Computed values

W5Ru (Cmmm)
functional: PBEsol
remark: without LO-TO splitting
ω_max(Γ): 214 1/cm

In5Al2P4As3 (R3m), +2.4% biaxial strain in the (0001) plane, other dimensions held
functional: PET-OMAD-S+D3(BJ) (machine-learned potential)
remark: without LO-TO splitting
ω_max(Γ): 425 1/cm

CaAu (Cmcm, no. 63)
functional: PBEsol
remark: without LO-TO splitting
ω_max(Γ): 194 1/cm

BaCaPt2N2 (P-4m2)
functional: PET-MAD-S 1.6 (machine-learned potential)
remark: without LO-TO splitting
ω_max(Γ): 789 1/cm

ZnCu2Sc3 (P4/mmm, no. 123)
functional: r2SCAN
remark: without LO-TO splitting
ω_max(Γ): 239 1/cm

In2Pt2AgLa (Cccm, no. 66)
functional: PBEsol
remark: without LO-TO splitting
ω_max(Γ): 225 1/cm

Ti6Zr3CN2 (C2/m, no. 12), +1.6% isotropic strain within the (001) plane
functional: PET-MAD-S 1.6 (machine-learned potential)
remark: without LO-TO splitting
ω_max(Γ): 619 1/cm

Tl2MoO2S2 (C2/c)
functional: PBEsol
remark: without LO-TO splitting
ω_max(Γ): 850 1/cm

ZnTl2SnAs4 (I-42m)
functional: LDA
remark: without LO-TO splitting
ω_max(Γ): 228 1/cm

V6Pb2BaO18 (C2, no. 5), [001], [010] shear strain component = +3%
functional: r2SCAN
remark: without LO-TO splitting
ω_max(Γ): 984 1/cm

Ra4SrO5 (I4/m), on the lattice of Ba4SrO5
functional: r2SCAN
remark: without LO-TO splitting
ω_max(Γ): 326 1/cm

Al2Ti (Cmmm, no. 65), -3% equibiaxial strain in (100), other strain components zero
functional: EAM (force field)
remark: without LO-TO splitting
ω_max(Γ): 453 1/cm

Ga2Ir (Fm-3m, no. 225)
functional: LDA
remark: without LO-TO splitting
ω_max(Γ): 194 1/cm

TaKO3 (Cmmm, no. 65)
functional: PBEsol
remark: without LO-TO splitting
ω_max(Γ): 806 1/cm
experimental value: TaKO3 (cubic perovskite, Pm-3m): highest zone-centre phonon 838 cm⁻¹ (295 K, infrared reflectance)

Li6OTe2 (P-3m1, no. 164)
functional: PBEsol+D4
remark: without LO-TO splitting
ω_max(Γ): 529 1/cm

CaH4Se2Br2 (C2/m, no. 12)
functional: r2SCAN
remark: without LO-TO splitting
ω_max(Γ): 2368 1/cm